Simulation summary

## D022 VAl3 (I4/mmm)
r²SCAN results
volume per atom: 14.4 A^3/atom